| Crystal | System | Theory | Remark | Result |
|---|---|---|---|---|
| Ta(N(CH3)2)5(g) + H2O2(g) → Ta(N(CH3)2)4(OOH)(g) + HN(CH3)2(g) | - | r2SCAN-D4//ωB97X-D3(BJ) | the same calculation in ωB97M-V missed its lab check on activation energies; part of the path wasn't followed, so the barrier may be higher | enthalpy of the singlet transition state relative to the separated reactants at 298 K -49.9 kJ/mol |
| metathesis reaction RuOF4 + SiH2I2 → RuOF3I + SiH2FI in the gas phase | - | r2SCAN-D4//ωB97X-D3(BJ) | not checked against measurements | enthalpy of the singlet transition state relative to the separated reactants at 298 K 14.3 kJ/mol |
| gas-phase reaction IrI3 + NH3 → IrI2(NH2) + HI | - | CCSD(T)//PBE0-D3(BJ) | not checked against measurements; a ground state's spin is unsure; the program warned about an electronic state; the products need a change of spin; the barrier from the reactants' complex may be much higher | single-step enthalpy of the transition state relative to separated reactants at 298 K 55.5 kJ/mol |
| metathesis reaction Si(OCH3)4 + GeH4 → SiH(OCH3)3 + GeH3OCH3 in the gas phase | - | ωB97M-V//ωB97X-D3(BJ) | not checked against measurements | enthalpy of the singlet transition state relative to the separated reactants at 298 K 154.7 kJ/mol |
| the gas-phase protolysis BBrI2 + HI → BI3 + HBr | - | CCSD(T)//ωB97X-D3(BJ) | the same calculation in ωB97M-V missed its lab check on activation energies; its basis overbinds saddles with such heavy atoms, so the barrier is probably too low | enthalpy of the singlet transition state relative to the separated reactants at 298 K 83.7 kJ/mol |
| gas-phase ligand exchange Mo((CH3)3CN)2(N(CH3)2)2 + SiH(CH3)3 → MoH((CH3)3CN)2(N(CH3)2) + Si(CH3)3(N(CH3)2) | - | r2SCAN-D4//ωB97X-D3(BJ) | not checked against measurements | enthalpy of the singlet transition state relative to the separated reactants at 298 K 61.3 kJ/mol |
| the gas-phase protolysis RhF6 + CH3CH(CH3)OH → Rh(CH3CH(CH3)O)F5 + HF | - | PBE0-D3(BJ)//ωB97X-D3(BJ) | the same calculation in ωB97M-V missed its lab check on activation energies | H(TS) − H(separated reactants) at 298 K on the quartet path -29.1 kJ/mol |
| the gas-phase insertion Ti(N(CH3)2)2Cl2 + SiF2 → Ti(N(CH3)2)2(SiClF2)Cl | - | PBE0-D3(BJ)//ωB97X-D3(BJ) | the same calculation in ωB97M-V missed its lab check on activation energies; a lower saddle may exist | enthalpy of the singlet transition state relative to the separated reactants at 298 K -34.3 kJ/mol |
| reaction Nb(CH3)3Cl2(g) + Si2H6(g) → Nb(SiH3)(CH3)2Cl2(g) + SiH3CH3(g) | - | r2SCAN-D4//ωB97X-D3(BJ) | not checked against measurements | enthalpy of the singlet transition state relative to the separated reactants at 298 K 126.5 kJ/mol |
| the gas-phase oxidative addition Ru(CH3)Cp(CO) + H2O → RuH(CH3)Cp(OH)(CO) | - | ωB97M-V//ωB97X-D3(BJ) | this method missed its lab check on activation energies | enthalpy of the singlet transition state relative to the separated reactants at 298 K 45.1 kJ/mol |
| gas-phase abstraction Pt(acac)2 + CH3 → Pt(CH3C(O)CHC(CH2)O)(acac) + CH4 | acac: acetylacetonate | PW6B95-D3(BJ)//ωB97X-D3(BJ) | the same calculation in ωB97M-V missed its lab check on activation energies | activation enthalpy at 298 K relative to the separated reactants on the doublet surface 28.3 kJ/mol |
| the gas-phase reaction MoH2Cp2 + HOSiH2OSiH2OH → MoH(OSiH2OSiH2OH)Cp2 + H2 | path: direct proton transfer from the second OH; second reactant: a molecular model of a pair of neighbouring silanols; surface modeled: silica | PW6B95-D3(BJ)//ωB97X-D3(BJ) | not checked against measurements | enthalpy of the singlet transition state relative to the separated reactants at 298 K 141.7 kJ/mol |
| the gas-phase protolysis TaBr2Cl3 + HCl → TaBrCl4 + HBr | - | PW6B95-D3(BJ)//ωB97X-D3(BJ) | the same calculation in ωB97M-V missed its lab check on activation energies | enthalpy of the singlet transition state relative to the separated reactants at 298 K 12.3 kJ/mol |
| formation of Ga(C2H4)(C2H5)2 and CH4 from Ga(C2H5)3 and CH3 via gas-phase abstraction | - | r2SCAN-D4//ωB97X-D3(BJ) | the same calculation in ωB97M-V missed its lab check on activation energies | activation enthalpy at 298 K relative to the separated reactants on the doublet surface 28.9 kJ/mol |
| gas-phase protolysis B(CH3)3 + CH3C(O)OH → B(CH3)2(OC(CH3)(O)) + CH4 | - | PBE0-D3(BJ)//ωB97X-D3(BJ) | the same calculation in ωB97M-V missed its lab check on activation energies | enthalpy of the singlet transition state relative to the separated reactants at 298 K 16.3 kJ/mol |
| gas-phase protolysis TaH3Cp2 + HCOOH → TaH2(HCOO)Cp2 + H2 | - | PBE0-D3(BJ)//ωB97X-D3(BJ) | the same calculation in ωB97M-V missed its lab check on activation energies | enthalpy of the singlet transition state relative to the separated reactants at 298 K 88.8 kJ/mol |
| reaction CrO2Cl2(g) + Si2Cl6(g) → CrO2(SiCl3)Cl(g) + SiCl4(g) | - | PW6B95-D3(BJ)//ωB97X-D3(BJ) | not checked against measurements | enthalpy of the singlet transition state relative to the separated reactants at 298 K 192.5 kJ/mol |
| vapor-phase oxidative addition (OA) step IrCl(CO)2 + CH3CH2I → Ir(C2H5)ClI(CO)2 | - | PW6B95-D3(BJ)//ωB97X-D3(BJ) | the same calculation in ωB97M-V missed its lab check on activation energies; backside and radical paths weren't searched | enthalpy of the singlet transition state relative to the separated reactants at 298 K 0.8 kJ/mol |
| gas-phase ligand exchange B(CH3)3 + Si(CH3)3(N(CH3)2) → B(CH3)2(N(CH3)2) + Si(CH3)4 | - | r2SCAN-D4//ωB97X-D3(BJ) | not checked against measurements | enthalpy of the singlet transition state relative to the separated reactants at 298 K 138.9 kJ/mol |
| gas-phase reaction RuCl4 + N2H4 → Ru(NH2NH)Cl3 + HCl | - | ωB97M-V//ωB97X-D3(BJ) | this method missed its lab check on activation energies; the saddle lies below the separated products; a ground state's spin is unsure; spin-contaminated | enthalpy of the singlet transition state relative to the separated reactants at 298 K -68.2 kJ/mol |
| bimolecular gas-phase abstraction step O + Si(CH3)4 → Si(CH2)(CH3)3 + OH | - | r2SCAN-D4//ωB97X-D3(BJ) | the same calculation in ωB97M-V missed its lab check on activation energies | activation enthalpy at 298 K relative to the separated reactants on the triplet surface -23.6 kJ/mol |
| the gas-phase ligand exchange SiHI2CH3 + Al(CH3)3 → SiI2(CH3)2 + AlH(CH3)2 | - | PBE0-D3(BJ)//ωB97X-D3(BJ) | not checked against measurements | enthalpy of the singlet transition state relative to the separated reactants at 298 K 63.2 kJ/mol |
| the gas-phase protolysis SiH2IOH + H2O → SiH2(OH)2 + HI | - | r2SCAN-D4//ωB97X-D3(BJ) | the same calculation in ωB97M-V missed its lab check on activation energies | enthalpy of the singlet transition state relative to the separated reactants at 298 K 37.5 kJ/mol |
| gas-phase reaction BBr3 + CH3CH2OH → BBr2OCH2CH3 + HBr | - | r2SCAN-D4//ωB97X-D3(BJ) | the same calculation in ωB97M-V missed its lab check on activation energies | enthalpy of the singlet transition state relative to the separated reactants at 298 K -9.0 kJ/mol |